DFT results

the reaction H2* + F* → HF* + H* on Mo(111)
functional: RPBE//rev-vdW-DF2
remark: only an estimate, as no saddle converged
transition-state energy relative to the separately adsorbed reactants: 0.67 eV

the reaction CH3C(CH)C(CH2)(CH3)O* + O* → CH3C(C)C(CH2)(CH3)O* + OH* on Ru(0001)
functional: optB88-vdW//rev-vdW-DF2
remark: the same calculation in rev-vdW-DF2 missed its lab check
transition-state energy relative to the separately adsorbed reactants: 1.39 eV

reaction H2* + Cl* → HCl* + H* on Si-terminated tetragonal MoSi2(112)
functional: r2SCAN+rVV10//rev-vdW-DF2
remark: the same calculation in rev-vdW-DF2 missed its lab check
transition-state energy relative to the separately adsorbed reactants: 1.18 eV

step in which surface-bound cyclopentadienyl reacts with one O adatom to leave the CCHCHCHCH ring and OH bound to Ni(111)
functional: r2SCAN+rVV10//rev-vdW-DF2
remark: the same calculation in rev-vdW-DF2 missed its lab check
transition-state energy relative to the separately adsorbed reactants: 1.34 eV

silicon-assisted abstraction RhCl(PF3)2* + Si* → Rh(PF3)2* + SiCl* on Rh(111) precovered with 10.2 Si per nm², lateral cell area: 1.57 nm²
functional: rev-vdW-DF2
remark: this method missed its lab check on clean surfaces' barriers; an adsorbed state may be short-lived; it may split as it lands; the surface itself rearranges; the barrier may be too low, as DFT didn't follow the whole path
transition-state energy relative to the separately adsorbed reactants: 0.44 eV

reaction Ti(CH3CH(CH3)O)2* + H* → Ti(CH3CH(CH3)O)* + CH3CH(CH3)OH* on Al-terminated γ-TiAl(110)
functional: RPBE//rev-vdW-DF2
remark: may include the slab's own magnetism; the saddle is only one stage's, and another may be higher; DFT didn't follow the whole path
transition-state energy relative to the separately adsorbed reactants: 2.03 eV

*Ir(CH2CHCH2)(CO)3 + *O → *Ir(CO)3 + *CH2CH(CH2)O on Ir(111)
functional: optB88-vdW//rev-vdW-DF2
remark: the same calculation in rev-vdW-DF2 missed its lab check; a bond is so stretched that an adsorbate may be little more than its pieces; a ligand is bound by another atom than usual; the saddle is only one stage's, and another may be higher; the barrier may be far too high, as the path may not begin at the reactant's lowest pose; DFT didn't follow the whole path
transition-state energy relative to the separately adsorbed reactants: 2.63 eV

*Ti(NH2)Br2 + *H → *Ti(NH2)Br + *HBr on the mixed N/Ti-terminated TiN(100) surface
functional: optB88-vdW//rev-vdW-DF2
remark: the same calculation in rev-vdW-DF2 missed its lab check; the saddle is only one stage's, and another may be higher; freeing the products takes more than this barrier; DFT didn't follow the whole path; a reactant or product has no intact minimum
transition-state energy relative to the separately adsorbed reactants: 2.07 eV

the reaction CoCl2* + Si(CH3)3* → CoCl* + SiCl(CH3)3* on Co(0001)
functional: RPBE//rev-vdW-DF2
remark: the saddle is only one stage's, and another may be higher; DFT didn't follow the whole path
transition-state energy relative to the separately adsorbed reactants: 1.43 eV

the reaction TiCpCl3* + H* → TiCl3* + CpH* on Si-terminated C54-TiSi2(111)
functional: rev-vdW-DF2
remark: this method missed its lab check; the path may rise further; only an estimate, as no saddle converged
transition-state energy relative to the separately adsorbed reactants: 1.96 eV

Al(CH3)2ClF* + RuF4* → Ru(CH3)F4* + Al(CH3)ClF* on RuAl(100) (Al termination)
functional: rev-vdW-DF2
remark: this method missed its lab check; the barrier may be too low, as DFT didn't follow the whole path
transition-state energy relative to the separately adsorbed reactants: 0.94 eV

reaction 2 NH2* → NH3* + NH* on Mo/N-terminated β-Mo2N(001)
functional: rev-vdW-DF2
remark: this method missed its lab check; the barrier may be too low, as DFT didn't follow the whole path
transition-state energy relative to the separately adsorbed reactants: 0.71 eV